Computed values

compound & symmetry & case & theory & remark & result \\
\hline
individual Cu adatom on Cu(111) with a 25% monolayer coverage of Cl & - & - & r²SCAN+rVV10 & the added element's arrangement is assumed & distance to the nearest Cl atom (at the easiest hop's saddle) 2.22 Å; height above the clean surface's outermost atom (at the easiest hop's saddle) 0.27 Å; Bader charge (at the easiest hop's saddle) 0.64 e; magnitude of its Hirshfeld spin moment (at the easiest hop's saddle) 0.00 μB \\
hydroxylated α-cristobalite SiO$_{2}$(101) (single silanols, 4.9 OH/nm²) & - & Hf atom (bonded to 4 Cl, and to 2 O of the surface) of intact adsorbed HfCl4, adsorbed at an areal density of 0.61/nm² & r²SCAN+rVV10 & - & shortest bond length Hf-Cl 2.30 Å; longest bond length Hf-Cl 2.41 Å; shortest bond length Hf-O (to the surface) 2.29 Å; longest bond length Hf-O (to the surface) 2.49 Å; height above the adsorbate-free surface's top heavy atom 1.2 Å \\
TiB$_{2}$ (titanium diboride) & P6/mmm, No. 191 & migration of the O interstitial & PBEsol on rescaled r²SCAN geometries & not checked against measurements & migration barrier for diffusion in three dimensions (without zero-point energy) 1.11 eV; migration barrier for diffusion in three dimensions (with zero-point energy from r2SCAN) 1.08 eV \\
aqueous half-reaction [Fe(C2H7NO)(H2O)5]³⁺ + e⁻ ⇌ [Fe(C2H7NO)(H2O)4]²⁺ + H2O & - & ligand, in any protonation state: ethanolamine & PBE0-D3(BJ)/SMD//B3LYP-D4 with no outer waters and a literature proton hydration energy & the same calculation in ωB97M-V/SMD missed its lab check; the method's mean absolute error on like measurements is 0.38 V & standard reduction potential vs SHE 1.18 V \\
the gas-phase reaction BBr2 → BBr + Br & - & - & a collision-limit estimate on ωB97M(2)//PBE0-D3(BJ) & not checked against measurements & log10 of an upper bound on the high-pressure rate constant in s⁻¹ (200 °C) -14.6; log10 of an upper bound on the high-pressure rate constant in s⁻¹ (300 °C) -9.4; log10 of an upper bound on the high-pressure rate constant in s⁻¹ (400 °C) -5.7 \\
bare TiN(100) surface & - & reaction MoCl5 → MoCl5* (between the inhibitors) at a full inhibitor layer of benzotriazole (bound by benzotriazole → C6H4N3* + ½ H2; 5.0 per nm²), less one molecule per cell,, 1.78 nm² slab cell, gas phase at 10 Pa & transition-state theory on r²SCAN+rVV10 & not checked against measurements; from a constrained structure, not a true saddle; its electronic state is in doubt; the adsorbed precursor is ionized, so this holds only at about one per cell; the product can fall back, so it assumes a further step that takes 1 s; the top may be a constrained point on the way into the layer; with estimated vibrations & log10 of the net rate per site in s⁻¹, ignoring competing reactions (250 °C) -3.8; log10 of the net rate per site in s⁻¹, ignoring competing reactions (400 °C) -3.2; log10 of the net rate per site in s⁻¹, ignoring competing reactions (550 °C) -3.7 \\
gas-phase reaction Al(NHMe)3 → AlH(NHMe)2 + HN=CH2 & - & - & transition-state theory on ωB97M-V//PBE0-D3(BJ) & not checked against measurements & log10 of the high-pressure rate constant in s⁻¹ (200 °C) -8.2; log10 of the high-pressure rate constant in s⁻¹ (300 °C) -4.5; log10 of the high-pressure rate constant in s⁻¹ (400 °C) -1.9 \\
amorphous 5:1:6 indium-gallium-zinc oxide & - & O atom (bonded to 1 In and 3 Zn; 3.93 Å from the defect) at an O vacancy (charge 0; the missing O was bonded to 2 In and 2 Zn; nearest metals In at 1.4 Å, Zn at 2.2 Å, Zn at 2.6 Å, Zn at 2.6 Å and In at 2.7 Å) & r2SCAN & such values missed their lab check; a learned potential made the glass & quadrupole coupling C_Q of ¹⁷O 2.48 MHz; field-gradient asymmetry η 0.57 \\
two-atom system of uncharged Se and Hf in free space & - & collision: head-on, energy: CM frame, electronic state: lowest found & scalar-relativistic MP2 & not checked against measurements & distance of closest approach (at 1000 eV) 0.670 Å \\
hexagonal SiC (4H, P6₃mc) with 1.0×10²¹ Al atoms/cm³ occupying 2.08% of the Si positions & - & periodically repeated neutral dopants, h site coordinated by 4 C, r2SCAN lattice constants of the pristine host, site symmetry 3m, no SOC & r2SCAN & the same calculation in HSE06 missed its lab check; another form is close in energy, and other methods may prefer it & theoretical change in the band gap on doping (between the host-like band edges) -0.005 eV \\
Si(NCO)⁻ + Cl dissociation channel of isolated SiCl(NCO)⁻ & - & - & ωB97M-V//ωB97X-D3(BJ) & not checked against measurements & dissociation energy at 0 K 4.48 eV \\
the reaction CH2NC* → CHNC* + H* on Sc/Si-terminated ScSi(010) (axes c < a < b) & - & - & RPBE//rev-vdW-DF2 & - & activation barrier from the adsorbed reactant 1.14 eV \\
zinc-blende AlAs & F-43m & O on As's site next to interstitial H, in its lowest form at each charge & r2SCAN & not checked against measurements & relaxation volume (charge +2, Fermi level at the valence band top) 3.5 Å³; relaxation volume (charge +2, Fermi level at the conduction band bottom) -2.8 Å³; slope of the formation energy with tensile biaxial strain in the (001) plane (charge +2, Fermi level at the valence band top, minimum over orientations) -53 meV/%; slope of the formation energy with tensile biaxial strain in the (001) plane (charge +2, Fermi level at the valence band top, maximum over orientations) 53 meV/%; slope of the formation energy with tensile strain under uniaxial stress along [110] (charge +2, Fermi level at the valence band top, minimum over orientations) -27 meV/%; slope of the formation energy with tensile strain under uniaxial stress along [110] (charge +2, Fermi level at the valence band top, maximum over orientations) 69 meV/% \\
otherwise clean Si(001)-2×1 & - & reaction H* + H* → H2(g) (recombinative desorption) at facing atoms of two dimer rows (Si-H and Si-H), 2.36 nm² cell & rev-vdW-DF2//r²SCAN+rVV10 & not checked against measurements; a bare dimer is flat rather than buckled in some state; a state with two lone dangling bonds may have a lower, spin-polarized form; includes a rearrangement after desorption; its electronic state is in doubt & desorption energy of the gaseous product -0.47 eV \\
amorphous InGaZnO4 of low density (4.75 g/cm³) & - & H atom (neighbours In at 1.72 Å (which has 4 O); nearest O at 2.83 and 2.94 Å) at interstitial H (charge -1; as H on metal; nearest metals In at 1.7 Å, Zn at 3.2 Å, Ga at 3.4 Å, Ga at 3.7 Å and Zn at 3.8 Å) & HSE06 on r²SCAN geometries & such values missed their lab check, which had only other elements; a learned potential made the glass; usually not the lowest form at this charge & quadrupole coupling C_Q of ²H 0.061 MHz; field-gradient asymmetry η 0.05 \\
bixbyite indium oxide & - & substitutional Pt impurity at the In site (Pt$_{\mathrm{In}}$), charge +1, on the In site with 6 O at 2.18 Å, atom: In with 6 O at 2.12 to 2.22 Å, 3.8 Å from the defect & r²SCAN ΔSCF & such values missed their lab check, which had only other elements & core-level In 3d binding-energy shift (relative to the same site in the perfect crystal) 0.35 eV; core-level In 3d binding-energy shift (relative to the mean over In's sites in the perfect crystal) 0.36 eV; initial-state part of the In 3d shift (relative to the same site in the perfect crystal) 0.38 eV; final-state (screening) part of the In 3d shift (relative to the same site in the perfect crystal) -0.03 eV \\
the antiphase boundary on (0 0 1) with displacement vector 1/2[1 0 0] in fluorite AuAl2 & - & - & PBEsol & not checked against measurements & antiphase boundary energy 0.641 J/m² \\
beta-Ga2O3 & C2/m & vacancy on Ga's site, tetrahedral Ga site, charge -3, no free-carrier scattering, 1e20 defects/cm³, averaged over directions & r²SCAN + T-matrix and Boltzmann transport & this method missed its lab check on dopants that give free carriers; the defect's scattering is probably a little low; the change in the bonds probably reaches beyond the atoms calculated; a lower structure may have been missed; this charge state may not be the stable one & lattice thermal conductivity at 200 K 19.6 W/(m K); lattice thermal conductivity at 400 K 10.5 W/(m K); lattice thermal conductivity at 600 K 7.32 W/(m K) \\
diffusive transport of oxygen in the bulk of rhodium & - & - & RPBE+D4 & the same calculation in r2SCAN missed its lab check & energy of the substitutional O above the most stable state of O there 0.38 eV; energy of the interstitial O above the most stable state of O there 0.00 eV \\
clean Ge(001) 2×1 & - & reaction SiH2Cl2(g) → SiHCl2* + H* (dissociative adsorption; SiHCl2 goes to the Sn atom and H to the Ge atom) at neighbouring atoms of two dimers in one row (bare Ge and bare Sn), cell cross-section 2.56 nm² parallel to the surface & HSE06-D3(BJ)//r²SCAN+rVV10 & r2SCAN+rVV10 missed its lab check on barriers & activation barrier (from the adsorbed state) 0.68 eV; transition-state energy (relative to the separated reactants) 0.12 eV; reverse barrier 1.25 eV; overall barrier (largest rise from any state to a later one) 0.68 eV \\
gas-phase reaction GaI3 → GaI2 + I & - & - & a collision-limit estimate on PBE0-D3(BJ) & not checked against measurements & log10 of an upper bound on the high-pressure rate constant in s⁻¹ (200 °C) -11.7; log10 of an upper bound on the high-pressure rate constant in s⁻¹ (300 °C) -6.6; log10 of an upper bound on the high-pressure rate constant in s⁻¹ (400 °C) -3.1 \\
SnO$_{2}$ (P42/mnm) doped on the Sn site at an atomic ratio Si/(Si + Sn) = 3.12% (8.6×10²⁰ cm⁻³) & - & periodically doped with neutral impurities, r2SCAN cell parameters from before doping, excluding SOC & LAK on r²SCAN geometries & not checked against measurements & number of free carriers per dopant in the host's bands 0.00 \\
the gas-phase dissociative ionization e⁻ + TaCl4(NHtBu) → TaCl3(NHtBu) + Cl⁺ + 2 e⁻ & - & - & ωB97M-V//ωB97X-D3(BJ) & not checked against measurements & thermochemical threshold energy at 0 K 16.63 eV \\
perovskite modification of BaZrO$_{3}$ & - & (001) epilayer, biaxial strain 0%, SG C2/m, pseudocubic a ≤ b, single domain, T = 0 K, const. strain & PBEsol & not checked against measurements; its symmetry isn't settled & lowest principal static permittivity 51.5; middle principal static permittivity 59.3; highest principal static permittivity 59.8 \\
gaseous [NbBr5]2 & - & - & PBE0-D3(BJ) & - & shortest Nb-Br distance (centre to ligand) 2.412 Å; longest Nb-Br distance (centre to ligand) 2.715 Å; intrinsic atomic orbital charge on the central Nb 1.05 e; Bader charge on the central Nb 2.19 e; distance between the two central atoms 4.191 Å \\
Al(N(CH3)2)2(acac) adsorbed on Al-terminated θ-CuAl2(001) & - & acac: acetylacetonate & r²SCAN+rVV10//rev-vdW-DF2 & the same calculation in rev-vdW-DF2 missed its lab check & adsorption energy (negative if bound) -3.02 eV; formation energy (against Al(s), CH4(g), H2O(g), NH3(g) and H2(g)) 4.87 eV \\
T-phase (P42/nmc) Hf$_{0.5}$Zr$_{0.5}$O$_{2}$ (001) film with 8 layers of metal ions and vacuum on both sides & - & indexed using lattice parameters 3.6, 3.6 and 5.2 Å, Hf planes alternating with Zr planes, 2 exchange(s) of type O → 2 F per 26 Å² on each of the two surfaces & r²SCAN on r²SCAN+rVV10 geometries & not checked against measurements; the film left that phase as it relaxed, and what it became depends on the search & excess energy per surface area (mean of both faces, relative to the crystal and free HF and H2O at 0 K) -1.376 J/m²; energy relative to the bulk monoclinic (P21/c) phase and free HF and H2O at 0 K -161.5 meV per cation; energy change from the bare film (per O replaced by 2 F, taking up HF and giving off H2O, negative if favorable) -2.243 eV; magnitude of the difference between its faces' vacuum levels 0.00 eV \\
the gas-phase ion-pair formation e⁻ + Te(NCO)2 → Te(NCO)⁺ + NCO⁻ + e⁻ & - & - & B2GP-PLYP-D3(BJ)//ωB97X-D3(BJ) & not checked against measurements & thermochemical threshold energy at 0 K 7.66 eV \\
Hdmpd adsorbed on Ru(10-11) & - & Hdmpd: 2,4-dimethyl-1,3-pentadiene & r²SCAN+rVV10//rev-vdW-DF2 & the same calculation in rev-vdW-DF2 missed its lab check on binding energies & harmonic free energy of adsorption at 10 Pa (200 °C) -1.77 eV; harmonic free energy of adsorption at 10 Pa (300 °C) -1.46 eV; harmonic free energy of adsorption at 10 Pa (400 °C) -1.16 eV \\
gaseous Ti(OH)3 & - & name: trihydroxotitanium & ωB97X-D3(BJ) & - & Hirshfeld charge on the Ti atom 0.62 e; Hirshfeld charge on each hydroxo ligand -0.21 e; Hirshfeld spin population on the Ti atom 0.98; Hirshfeld spin population on each hydroxo ligand 0.01 \\
clean W(110) surface & - & reaction Hf(NEtMe)4 → C12H31HfN4* + H* (by C-H scission; Hf(NEtMe)4 = tetrakis(ethylmethylamido)hafnium) at a full inhibitor layer of ethanol (bound by EtOH → C2H5O* + ½ H2; 6.7 per nm²), 1.48 nm² slab cell, gas phase at 10 Pa & transition-state theory on rev-vdW-DF2//r²SCAN+rVV10 & not checked against measurements; an unconfirmed saddle; assumes that the H is carried off; the inhibitors move aside, over an unknown barrier; with estimated vibrations & log10 of the net rate per site in s⁻¹, ignoring competing reactions (150 °C) -30.0; log10 of the net rate per site in s⁻¹, ignoring competing reactions (250 °C) -25.6; log10 of the net rate per site in s⁻¹, ignoring competing reactions (350 °C) -22.7 \\
amorphous 1:3:6 indium-gallium-zinc oxide & - & Ga atom (neighbours O at 1.85, 1.86 and 1.91 Å; H at 1.54 Å; nearest metal Zn at 3.01 Å; 1.54 Å from the defect) at an O vacancy holding one H (charge -1; as H on metal; the missing O was bonded to 1 In, 1 Ga and 1 Zn; nearest metals Ga at 2.1 Å, Zn at 2.3 Å, Zn at 3.1 Å, In at 3.4 Å and Zn at 3.5 Å) & HSE06 on r²SCAN geometries & such values missed their lab check; a learned potential made the glass; it may ionize in a larger cell; metals trap two of the electrons, and in HSE06 such forms are almost never as stable as charge +1 & quadrupole coupling C_Q of ⁷¹Ga -28.9 MHz; field-gradient asymmetry η 0.59 \\